Computed values

amorphous Al2O3 on amorphous InGaZnO4, O atom (bonded to 1 Fe at 1.81 Å, 1 Al at 1.88 Å and 1 Ga at 2.08 Å; bonded to the added Fe; 0.7 Å into the amorphous InGaZnO4 from the interface) at Fe on Ga's site with added H (charge +1; spin moment 5 μB; 1.6 Å into the amorphous InGaZnO4 from the interface) in a stack by HSE06 (remark: one small model of the interface) => q_O (IAO, ground state) -0.93 e
hydroxylated monoclinic HfO<sub>2</sub>(-111) surface with terminal and bridging OH densities of 2.3 and 2.3 nm⁻², respectively, reaction O-H* + O-Zr(NMe2)3* → (O)2Zr(NMe2)2* + HNMe2 (later ligand exchange; following O-H* + Zr(NMe2)4 → O-Zr(NMe2)3* + HNMe2; the grafted Zr is bonded to two O of the surface), 1.31 nm² cell by RPBE//r2SCAN+rVV10 (remark: not checked against measurements) => overall reaction energy to separated products, best site found -0.34 eV
1.3×10²¹ cm⁻³ Be-doped SiC (polytype 4H, P63mc, C-site dopant fraction 2.78%), periodic array of neutral dopants, site beside 4 Si (quasi-cubic), at the undoped r2SCAN lattice, site symmetry 3m, no spin-orbit coupling by r2SCAN (remark: not checked against measurements; another form is close in energy, and other methods may prefer it; the valence band edge is ill-defined) => computed centroid of the second-lowest minority-spin impurity band in the band gap, measured from the valence band maximum 1.22 eV, computed E<sub>min</sub> − E<sub>VBM</sub> of the second-lowest minority-spin in-gap impurity band 0.89 eV, computed E<sub>top</sub> − E<sub>VBM</sub> of the second-lowest minority-spin impurity band in the gap 1.91 eV, occupation of the second minority-spin in-gap impurity band counted up from the lowest 9 %, Be-projected weight of the second-lowest minority-spin IB in the gap 25 %, 2nd-lowest minority-spin in-gap IB weight on Be's neighbors 35 %
Al diffusion along the Σ11 (113)[1-10] symmetric tilt grain boundary in bcc Mo by r2SCAN (remark: this method missed its lab check) => solute segregation energy from the preferred site in bulk molybdenum (negative for binding) -0.47 eV
fluorinated β-Ga2O3(010), with 11.6 F per nm², ligand transfer F* + Al(CH3)3 → CH3* + AlF(CH3)2, which hands CH3 to a top Ga atom (originally bonded to 3 F and 2 O), 1.37 nm² cell by HSE06-D3(BJ)//r2SCAN+rVV10 (remark: r2SCAN+rVV10 missed its lab check on barriers; a bond has opened before the start, over an unknown barrier; the saddle may be that of another motion; the surface is metastable, as it has a lower form) => relative energy of the transition state, with the separated reactants as zero -2.17 eV, reverse reaction barrier with the products still adsorbed 0.72 eV
a-SiOCN containing 11 at.% H (Si<sub>40</sub>O<sub>40</sub>N<sub>18</sub>C<sub>10</sub>H<sub>14</sub> cell), reaction Si-C + H2S → Si-SH + H-C of one molecule with one Si-C bond, at one 1.88 Å bond picked as typical, with the attacked Si bonded to 2 O, 1 N and 1 C, and the leaving C to 2 H and 2 Si at angles of 106°, 106° and 129° to the bond by rev-vdW-DF2 on r2SCAN+rVV10 geometries (remark: the same calculation in r2SCAN+rVV10 missed its lab check on reaction energies; the glass is a bond-switching model) => reaction energy relative to the gas-phase molecule and the pristine glass (negative = exothermic) 1.37 eV
monoclinic ZrO2 (P21/c), Cl on O's site next to Nb on Zr's site, charge +1, spin 1/2, on the O site with 3 Zr at a mean 2.09 Å, about C1 symmetry, nucleus: Nb with 6 O at 2.03 to 2.20 Å and 1 Cl at 2.37 Å, part of the defect and with the most spin by PBEsol on HSE06 geometries (remark: transition-metal guests' couplings missed their lab check; the orbital term is left out, and may be large) => anisotropic hyperfine constant b of ⁹³Nb (A∥ = a + 2b) -70.8 MHz
O interstitial in amorphous In-Zn-O (In:Zn = 1:1), at a site where it rests at charge 0 as a peroxide ion, with O bonded to In at 2.19 Å, In at 2.23 Å, In at 2.30 Å, and O bonded to Zn at 1.99 Å, In at 2.27 Å by HSE06 (relaxed in HSE06) (remark: a learned potential made the glass; not checked against measurements, and a related check on crystals missed; one site in one model; includes a lasting rearrangement of the glass) => transition level ε(2-/1-) measured down from the CBM 1.15 eV, transition level ε(2-/1-) measured from the VBM 0.79 eV